Simulation summary

compound  system  functional  remark  result
WF6(ads) on surface-fluorinated monoclinic-phase HfO2(-111) with 18.3 F per 100 Å²  undissociated, 0.76 molecules/nm²  HSE06-D3//r²SCAN+rVV10  not checked against measurements; the surface is metastable, as it has a lower form; a bond of the surface opens  E_slab+ads − E_slab − E_ads,free -0.55 eV
Cl-precovered Rh(111) (3.0 Cl per nm²) with adsorbed RhCl(CO)2  A = 1.01 nm²  optB88-vdW//rev-vdW-DF2  the same calculation in rev-vdW-DF2 missed its lab check on clean surfaces  chemisorption or physisorption energy (negative if bound) -3.44 eV; coverage-induced change in adsorption energy from the clean surface (positive if weaker) 0.09 eV
cyclo[CH2CH2CH2CH2CH2] adsorbed on Al-terminated γ-TiAl(110)  -  optB88-vdW//rev-vdW-DF2  the same calculation in rev-vdW-DF2 missed its lab check  chemisorption or physisorption energy (negative if bound) -0.44 eV; formation energy (reference species: CH4(g), H2(g)) 3.03 eV
atomic H adsorbed on hydroxylated wurtzite ZnO(10-10), with 3.0 terminal OH, 3.0 bridging OH and 3.0 H2O per nm²  adsorbate density 0.75 nm^-2  rev-vdW-DF2//r²SCAN+rVV10  not checked against measurements; a self-trapped state could be lower; the gap nearly closes, so it's sensitive to the cell and method  E_slab+ads − E_slab − E_ads,free -2.38 eV; adsorption energy relative to ½ H2 0.05 eV
adsorbed MoF6 on bare W(110)  undissociated, 0.88 molecules/nm²  vdW-DF2  the same calculation in r2SCAN+rVV10 missed its lab check; partly dissociated, with a bond stretched by over 18%; at best metastable, as a reacted form is lower in r2SCAN+rVV10  E_slab+ads − E_slab − E_ads,free -2.57 eV
CH2CHNH2 adsorbed on Si-terminated NiSi2(111)  -  RPBE//rev-vdW-DF2  the same calculation in rev-vdW-DF2 missed its lab check  chemisorption or physisorption energy (negative if bound) -0.26 eV; ΔE_f (vs. CH4(g), NH3(g), H2(g)) 2.76 eV
CH3NC(CH3)NCH2* on the Ni-terminated δ-Ni2Si(100) surface (axes b < a < c)  -  optB88-vdW//rev-vdW-DF2  the same calculation in rev-vdW-DF2 missed its lab check  chemisorption or physisorption energy (negative if bound) -2.75 eV; ΔE_f (vs. CH4(g), NH3(g), H2(g)) 3.28 eV
Ta(NMe2)5 adsorbed on β-Si3N4(0001) with 6.0 NH2 and 6.0 NH per nm²  undissociated, 0.67 molecules/nm²  rev-vdW-DF2//r²SCAN+rVV10  not checked against measurements  E_slab+ads − E_slab − E_ads,free -0.59 eV
N2H4 on amorphous SiO2 with 4.1 Si-CH3 groups/nm²  undissociated, 0.69 molecules/nm²  ωB97M-V//r²SCAN+rVV10  not checked against measurements; one small patch, and a learned potential made the glass  E_slab+ads − E_slab − E_ads,free -0.54 eV
SiMe3(NMe2) adsorbed on 4H-SiC(0001), with one OH on each top Si atom  undissociated, 1.02 molecules/nm²  RPBE-D3//r²SCAN+rVV10  not checked against measurements; an idealized termination  E_slab+ads − E_slab − E_ads,free -0.57 eV
Si2H6 adsorbed on Si-terminated HfSi(210) (axes b < c < a)  -  optB88-vdW//rev-vdW-DF2  the same calculation in rev-vdW-DF2 missed its lab check  chemisorption or physisorption energy (negative if bound) -1.61 eV; formation energy (reference species: SiH4(g), H2(g)) -1.48 eV
SiH4 adsorbed on bare zinc-blende ZnS(110)  undissociated, 0.82 molecules/nm²  r²SCAN+rVV10  this method missed its lab check  E_slab+ads − E_slab − E_ads,free -0.39 eV
O-precovered Mo(110) (10.7 O per nm²) with adsorbed SiO  A = 1.12 nm²  optB88-vdW//rev-vdW-DF2  the same calculation in rev-vdW-DF2 missed its lab check on clean surfaces; the layer has a lower arrangement that the search missed  chemisorption or physisorption energy (negative if bound) -2.65 eV; coverage-induced change in adsorption energy from the clean surface (positive if weaker) 0.60 eV
HNEt2 adsorbed on Si(100)-(2×1), with one H on each dimer atom  undissociated, 0.85 molecules/nm²  rev-vdW-DF2//r²SCAN+rVV10  not checked against measurements  E_slab+ads − E_slab − E_ads,free -0.37 eV
atomic I adsorbed on Si/Ti-terminated Ti5Si3(0001)  -  RPBE//rev-vdW-DF2  the same calculation in rev-vdW-DF2 missed its lab check; its magnetic state may differ from rev-vdW-DF2's; the program warned about an electronic state  chemisorption or physisorption energy (negative if bound) -3.40 eV; formation energy (reference species: HI(g), H2(g)) -2.37 eV
atomic S adsorbed on hydroxylated α-Al2O3(0001), with 15.3 bridging OH per nm²  adsorbate density 0.73 nm^-2  HSE06-D3//r²SCAN+rVV10  not checked against measurements  E_slab+ads − E_slab − E_ads,free -1.60 eV
Ru(acac)3 adsorbed on Ru(0001) precovered with 12.6 Si per nm²  1.59 nm² cell, acac: acetylacetonate  optB88-vdW//rev-vdW-DF2  the same calculation in rev-vdW-DF2 missed its lab check on clean surfaces; the surface itself rearranges; an adsorbed state may be short-lived; the layer has a lower arrangement that the search missed; the search may have missed a lower arrangement of the layer  chemisorption or physisorption energy (negative if bound) -1.13 eV
SiCl2I2/C54-TiSi2(111) (Si-terminated)  -  r²SCAN+rVV10//rev-vdW-DF2  the same calculation in rev-vdW-DF2 missed its lab check  chemisorption or physisorption energy (negative if bound) -0.58 eV; formation energy with HCl(g), SiH4(g), HI(g) and H2(g) as reference species -3.57 eV
HfCl4 adsorbed on bare hexagonal La2O3(0001)  coverage 0.83 per nm², intact  RPBE-D3//r²SCAN+rVV10  not checked against measurements  E_slab+ads − E_slab − E_ads,free -2.16 eV
MgCp2 adsorbed on bare MgO(100)  undissociated, 0.71 molecules/nm²  RPBE-D3//r²SCAN+rVV10  not checked against measurements  E_slab+ads − E_slab − E_ads,free -0.64 eV
tricarbonyl(2,3-dimethylbutadiene)ruthenium adsorbed on Co(0001), with a full layer of H in fcc hollows  undissociated, 1.19 molecules/nm²  vdW-DF2  not checked against measurements  E_slab+ads − E_slab − E_ads,free -0.58 eV
HfCl4 adsorbed on AlN(0001), with three F for every four top Al atoms  coverage 1.00 per nm², intact  rev-vdW-DF2//r²SCAN+rVV10  not checked against measurements; the slab has an unscreened polarization field; a bond of the surface opens  E_slab+ads − E_slab − E_ads,free -2.80 eV
TaF5 adsorbed at the hydroxylated (001) surface of anatase TiO2, with a terminal OH density of 4.7 nm⁻²  undissociated, 0.78 molecules/nm²  rev-vdW-DF2//r²SCAN+rVV10  not checked against measurements; partly dissociated, with a bond stretched by over 18%; the real surface's reconstruction is left out; counts from the monomer, though the vapour can be largely dimers; a bond of the surface opens  E_slab+ads − E_slab − E_ads,free -1.74 eV
SiH3Cl adsorbed on Si-terminated tetragonal MoSi2(112) precovered with 14.5 F per nm²  1.24 nm² cell  r²SCAN+rVV10//rev-vdW-DF2  the same calculation in rev-vdW-DF2 missed its lab check on clean surfaces; the surface itself rearranges; the layer has a lower arrangement that the search missed; may include a further rebuilding of the surface  chemisorption or physisorption energy (negative if bound) -0.52 eV; coverage-induced change in adsorption energy from the clean surface (positive if weaker) -0.17 eV